DFT results

According to r²SCAN, an O atom (bonded to 3 Ga; 3.27 Å from the defect) at interstitial H (charge -1; as a hydroxyl; nearest metals Ga at 2.4 Å, Ga at 2.4 Å, Ga at 2.5 Å, In at 2.6 Å and Ga at 2.8 Å) in amorphous In-Ga-Zn oxide (In:Ga:Zn = 1:4:1) (remark: such values missed their lab check; a learned potential made the glass; metals trap two of the electrons, and in HSE06 such forms are almost never as stable as charge +1; includes a lasting rearrangement of the glass) has an oxygen-17 quadrupolar coupling C_Q of 6.43 MHz and an EFG tensor asymmetry of 0.22.
According to LAK on r2SCAN geometries, an O atom (bonded to 1 In and 2 Ga; 2.77 Å from the defect) at an O vacancy holding one H (charge -1; as H on metal; the missing O was bonded to 3 Ga; nearest metals Ga at 1.9 Å, Ga at 2.1 Å, Ga at 2.2 Å, Ga at 3.2 Å and Ga at 3.3 Å) in a-In-Ga-O (cation ratio In:Ga = 1:5) (remark: such values missed their lab check; a learned potential made the glass; metals trap two of the electrons, and in HSE06 such forms are almost never as stable as charge +1; the sign means little, as η is near 1) has an oxygen-17 quadrupolar coupling C_Q of -4.53 MHz.
According to r²SCAN, an O atom (bonded to 2 In, 1 Ga and 1 Zn; 3.04 Å from the defect) at an O vacancy holding one H (charge -1; as H on metal; the missing O was bonded to 2 In, 1 Ga and 1 Zn; nearest metals In at 1.7 Å, Zn at 2.2 Å, Ga at 2.3 Å, In at 3.1 Å and Ga at 3.4 Å) in non-crystalline In–Ga–Zn oxide with [In]:[Ga]:[Zn] = 2:3:1 (remark: such values missed their lab check; a learned potential made the glass; it may ionize in a larger cell; metals trap two of the electrons, and in HSE06 such forms are almost never as stable as charge +1) has an oxygen-17 quadrupolar coupling C_Q of -2.90 MHz and an EFG tensor asymmetry of 0.50.
According to r2SCAN with semicore states, an O atom (bonded to 3 Ga at 1.86 to 1.96 Å) in a-In-Ga-O (cation ratio In:Ga = 1:1) (defect-free, quenched sample 6) (remark: such values missed their lab check; a learned potential made the glass) has an oxygen-17 quadrupolar coupling C_Q of 3.98 MHz.
At the r²SCAN level, an O atom (neighbours Zn at 1.90 Å (which has 4 O), Zn at 1.95 Å (4 O), In at 2.08 Å (5 O), Zn at 2.15 Å (3 O); 3.63 Å from the defect) at an O vacancy with one H 4.3 Å away (charge +1; as H on metal; the missing O was bonded to 2 In and 1 Ga; the metals nearest to the vacant site are Ga at 1.9 Å, In at 2.4 Å, In at 2.9 Å, Zn at 3.3 Å and Zn at 4.0 Å) in amorphous InGaZnO4 of low density (4.75 g/cm³) (remark: such values missed their lab check; a learned potential made the glass; the sign means little, as η is near 1) shows an oxygen-17 quadrupolar coupling C_Q of -2.33 MHz and an EFG tensor asymmetry of 0.98.
According to r2SCAN with semicore states, an O atom (bonded to 3 Ga at 1.86 to 1.97 Å) in a-In-Ga-O (cation ratio In:Ga = 1:2) (defect-free, quenched sample 8) (remark: such values missed their lab check; a learned potential made the glass) has an oxygen-17 quadrupolar coupling C_Q of 5.65 MHz.
According to HSE06 on r2SCAN geometries, an O atom (bonded to 2 In and 1 Ga; 1.49 Å from the defect) at interstitial H (charge +1; as a hydroxyl; nearest metals Zn at 2.4 Å, Zn at 2.5 Å, In at 2.5 Å, Ga at 2.7 Å and In at 2.7 Å) in non-crystalline In–Ga–Zn oxide with [In]:[Ga]:[Zn] = 2:1:3 (remark: such values missed their lab check; a learned potential made the glass; includes a lasting rearrangement of the glass) has an oxygen-17 quadrupolar coupling C_Q of 2.53 MHz.
According to HSE06 on r2SCAN geometries, an O atom (neighbours Zn at 1.92 Å (which has 4 O), Zn at 1.93 Å (4 O), Zn at 2.02 Å (3 O), Zn at 2.06 Å (5 O); 3.53 Å from the defect) at an O vacancy (charge 0; the missing O was bonded to 1 Ga and 3 Zn; nearest metals Zn at 1.7 Å, Zn at 1.8 Å, Zn at 1.9 Å, Ga at 3.0 Å and Zn at 3.2 Å) in amorphous Ga-Zn oxide (Ga:Zn = 1:2) (remark: such values missed their lab check; a learned potential made the glass; includes a lasting rearrangement of the glass) has an oxygen-17 quadrupolar coupling C_Q of -1.82 MHz and an EFG tensor asymmetry of 0.65.